First-principles data

Crystal	System	Functional	Remark	Result
gaseous Sb4	name: tetraantimony	binary-encounter-Bethe (BEB) theory on G0W0 levels//ωB97X-D3(BJ)	not checked against measurements	electron-impact total ionization cross section (TICS) at 10 eV 2.65 Å²; electron-impact total ionization cross section (TICS) at 12 eV 6.33 Å²; electron-impact total ionization cross section (TICS) at 15 eV 10.6 Å²; electron-impact total ionization cross section (TICS) at 20 eV 16.1 Å²; electron-impact total ionization cross section (TICS) at 30 eV 21.2 Å²; electron-impact total ionization cross section (TICS) at 50 eV 22.4 Å²
gaseous SbCl3(OMe2)	name: trichloro(dimethyl ether)antimony	binary-encounter-Bethe (BEB) theory on Hartree-Fock orbitals with an ωB97M-V threshold	not checked against measurements	electron-impact total ionization cross section (TICS) at 10 eV 0.00984 Å²; electron-impact total ionization cross section (TICS) at 12 eV 0.356 Å²; electron-impact total ionization cross section (TICS) at 15 eV 2.36 Å²; electron-impact total ionization cross section (TICS) at 20 eV 6.95 Å²; electron-impact total ionization cross section (TICS) at 30 eV 13.5 Å²; electron-impact total ionization cross section (TICS) at 50 eV 18.9 Å²
gaseous InMe2(GeH3)	name: (germyl)dimethylindium	binary-encounter-Bethe (BEB) theory on G0W0 levels//ωB97X-D3(BJ)	not checked against measurements	electron-impact total ionization cross section (TICS) at 10 eV 0.316 Å²; electron-impact total ionization cross section (TICS) at 12 eV 1.11 Å²; electron-impact total ionization cross section (TICS) at 15 eV 3.35 Å²; electron-impact total ionization cross section (TICS) at 20 eV 7.25 Å²; electron-impact total ionization cross section (TICS) at 30 eV 12.3 Å²; electron-impact total ionization cross section (TICS) at 50 eV 15.9 Å²
gaseous Al(NH2)	name: amidoaluminium	binary-encounter-Bethe (BEB) theory on G0W0 levels//ωB97X-D3(BJ)	not checked against measurements	electron-impact total ionization cross section (TICS) at 10 eV 0.471 Å²; electron-impact total ionization cross section (TICS) at 12 eV 1.31 Å²; electron-impact total ionization cross section (TICS) at 15 eV 2.37 Å²; electron-impact total ionization cross section (TICS) at 20 eV 3.91 Å²; electron-impact total ionization cross section (TICS) at 30 eV 5.64 Å²; electron-impact total ionization cross section (TICS) at 50 eV 6.64 Å²
gaseous Si(OH)2	name: dihydroxosilicon	binary-encounter-Bethe (BEB) theory on G0W0 levels//ωB97X-D3(BJ)	not checked against measurements	electron-impact total ionization cross section (TICS) at 10 eV 0.0361 Å²; electron-impact total ionization cross section (TICS) at 12 eV 0.359 Å²; electron-impact total ionization cross section (TICS) at 15 eV 1.07 Å²; electron-impact total ionization cross section (TICS) at 20 eV 2.54 Å²; electron-impact total ionization cross section (TICS) at 30 eV 4.70 Å²; electron-impact total ionization cross section (TICS) at 50 eV 6.56 Å²
gaseous RuBr2(CO)3	name: dibromotricarbonylruthenium	binary-encounter-Bethe (BEB) theory on G0W0 levels//ωB97X-D3(BJ)	not checked against measurements	electron-impact total ionization cross section (TICS) at 10 eV 0.303 Å²; electron-impact total ionization cross section (TICS) at 12 eV 1.81 Å²; electron-impact total ionization cross section (TICS) at 15 eV 4.82 Å²; electron-impact total ionization cross section (TICS) at 20 eV 9.27 Å²; electron-impact total ionization cross section (TICS) at 30 eV 16.1 Å²; electron-impact total ionization cross section (TICS) at 50 eV 21.6 Å²
gaseous InH3(PMe3)	name: trihydrido(trimethylphosphine)indium	binary-encounter-Bethe (BEB) theory on G0W0 levels//ωB97X-D3(BJ)	not checked against measurements	electron-impact total ionization cross section (TICS) at 10 eV 0.291 Å²; electron-impact total ionization cross section (TICS) at 12 eV 1.47 Å²; electron-impact total ionization cross section (TICS) at 15 eV 3.49 Å²; electron-impact total ionization cross section (TICS) at 20 eV 7.79 Å²; electron-impact total ionization cross section (TICS) at 30 eV 13.8 Å²; electron-impact total ionization cross section (TICS) at 50 eV 18.3 Å²
gaseous MoCl4(NH2)	name: amidotetrachloromolybdenum	binary-encounter-Bethe (BEB) theory on G0W0 levels//ωB97X-D3(BJ)	not checked against measurements	electron-impact total ionization cross section (TICS) at 10 eV 0.0342 Å²; electron-impact total ionization cross section (TICS) at 12 eV 0.553 Å²; electron-impact total ionization cross section (TICS) at 15 eV 3.40 Å²; electron-impact total ionization cross section (TICS) at 20 eV 8.69 Å²; electron-impact total ionization cross section (TICS) at 30 eV 15.5 Å²; electron-impact total ionization cross section (TICS) at 50 eV 20.7 Å²
gaseous Cu(acac)	name: (acetylacetonato)copper	binary-encounter-Bethe (BEB) theory on Hartree-Fock orbitals with an ωB97M-V threshold	not checked against measurements; its ionization threshold is unsure	electron-impact total ionization cross section (TICS) at 10 eV 0.331 Å²
gaseous AsH(iPr)	name: hydrido(isopropyl)arsenic	binary-encounter-Bethe (BEB) theory on G0W0 levels//ωB97X-D3(BJ)	not checked against measurements	electron-impact total ionization cross section (TICS) at 10 eV 0.267 Å²; electron-impact total ionization cross section (TICS) at 12 eV 0.955 Å²; electron-impact total ionization cross section (TICS) at 15 eV 2.59 Å²; electron-impact total ionization cross section (TICS) at 20 eV 5.78 Å²; electron-impact total ionization cross section (TICS) at 30 eV 10.2 Å²; electron-impact total ionization cross section (TICS) at 50 eV 13.3 Å²
gaseous NbF4(NEtMe)	name: (ethylmethylamido)tetrafluoroniobium	binary-encounter-Bethe (BEB) theory on Hartree-Fock orbitals with an ωB97M-V threshold	not checked against measurements	electron-impact total ionization cross section (TICS) at 10 eV 0.00561 Å²; electron-impact total ionization cross section (TICS) at 12 eV 0.226 Å²; electron-impact total ionization cross section (TICS) at 15 eV 0.629 Å²; electron-impact total ionization cross section (TICS) at 20 eV 2.79 Å²; electron-impact total ionization cross section (TICS) at 30 eV 7.95 Å²; electron-impact total ionization cross section (TICS) at 50 eV 13.2 Å²
gaseous MnH2	name: manganese dihydride	binary-encounter-Bethe (BEB) theory on G0W0 levels//ωB97X-D3(BJ)	not checked against measurements	electron-impact total ionization cross section (TICS) at 10 eV 0.0371 Å²; electron-impact total ionization cross section (TICS) at 12 eV 0.501 Å²; electron-impact total ionization cross section (TICS) at 15 eV 1.38 Å²; electron-impact total ionization cross section (TICS) at 20 eV 2.62 Å²; electron-impact total ionization cross section (TICS) at 30 eV 3.99 Å²; electron-impact total ionization cross section (TICS) at 50 eV 4.83 Å²
gaseous PMe2(SiMe3)	name: dimethyl(trimethylsilyl)phosphine	binary-encounter-Bethe (BEB) theory on G0W0 levels//ωB97X-D3(BJ)	not checked against measurements	electron-impact total ionization cross section (TICS) at 10 eV 0.502 Å²; electron-impact total ionization cross section (TICS) at 12 eV 1.56 Å²; electron-impact total ionization cross section (TICS) at 15 eV 4.11 Å²; electron-impact total ionization cross section (TICS) at 20 eV 9.99 Å²; electron-impact total ionization cross section (TICS) at 30 eV 17.9 Å²; electron-impact total ionization cross section (TICS) at 50 eV 23.4 Å²
gaseous SeH(NCO)	name: hydrido(isocyanato)selenium	binary-encounter-Bethe (BEB) theory on G0W0 levels//ωB97X-D3(BJ)	not checked against measurements	electron-impact total ionization cross section (TICS) at 10 eV 0.107 Å²; electron-impact total ionization cross section (TICS) at 12 eV 0.475 Å²; electron-impact total ionization cross section (TICS) at 15 eV 1.36 Å²; electron-impact total ionization cross section (TICS) at 20 eV 3.21 Å²; electron-impact total ionization cross section (TICS) at 30 eV 5.99 Å²; electron-impact total ionization cross section (TICS) at 50 eV 8.39 Å²
gaseous Sn(allyl)Me3	name: (allyl)trimethyltin	binary-encounter-Bethe (BEB) theory on G0W0 levels//ωB97X-D3(BJ)	not checked against measurements	electron-impact total ionization cross section (TICS) at 10 eV 0.257 Å²; electron-impact total ionization cross section (TICS) at 12 eV 1.30 Å²; electron-impact total ionization cross section (TICS) at 15 eV 3.71 Å²; electron-impact total ionization cross section (TICS) at 20 eV 9.11 Å²; electron-impact total ionization cross section (TICS) at 30 eV 16.4 Å²; electron-impact total ionization cross section (TICS) at 50 eV 21.8 Å²
gaseous SiF2(OiPr)	name: difluoro(isopropoxo)silicon	binary-encounter-Bethe (BEB) theory on G0W0 levels//ωB97X-D3(BJ)	not checked against measurements	electron-impact total ionization cross section (TICS) at 10 eV 0.0328 Å²; electron-impact total ionization cross section (TICS) at 12 eV 0.194 Å²; electron-impact total ionization cross section (TICS) at 15 eV 1.01 Å²; electron-impact total ionization cross section (TICS) at 20 eV 3.73 Å²; electron-impact total ionization cross section (TICS) at 30 eV 8.50 Å²; electron-impact total ionization cross section (TICS) at 50 eV 13.0 Å²
gaseous Pd(CO)	name: carbonylpalladium	binary-encounter-Bethe (BEB) theory on G0W0 levels//ωB97X-D3(BJ)	not checked against measurements	electron-impact total ionization cross section (TICS) at 10 eV 0.439 Å²; electron-impact total ionization cross section (TICS) at 12 eV 1.38 Å²; electron-impact total ionization cross section (TICS) at 15 eV 2.65 Å²; electron-impact total ionization cross section (TICS) at 20 eV 4.68 Å²; electron-impact total ionization cross section (TICS) at 30 eV 7.46 Å²; electron-impact total ionization cross section (TICS) at 50 eV 9.75 Å²
gaseous InH2Et	name: ethyldihydridoindium	binary-encounter-Bethe (BEB) theory on G0W0 levels//ωB97X-D3(BJ)	not checked against measurements	electron-impact total ionization cross section (TICS) at 10 eV 0.0923 Å²; electron-impact total ionization cross section (TICS) at 12 eV 0.675 Å²; electron-impact total ionization cross section (TICS) at 15 eV 2.01 Å²; electron-impact total ionization cross section (TICS) at 20 eV 4.64 Å²; electron-impact total ionization cross section (TICS) at 30 eV 8.21 Å²; electron-impact total ionization cross section (TICS) at 50 eV 11.0 Å²